First-principles data

a mean-field microkinetic model on r2SCAN+rVV10//rev-vdW-DF2 (worse than guessing on published processes) gives Rh thermal ALD process Rh(CH2CHCH2)(CO)2/CH3CH2I/H2 on Rh(111) (doses: 10 Pa for 2 s then 100 Pa for 10 s then 100 Pa for 10 s, with 5 s purges) (remark: this model missed its lab check; the model has no sink for the precursor's carbon, so any that stays limits growth; the slab's lower magnetic state isn't used; unlimited, CVD-like growth from an endless supply of gas, with solid C favoured) a net Rh growth per cycle (300 °C) of 10 atoms/nm² and a net Rh growth per cycle (400 °C) of 220 atoms/nm².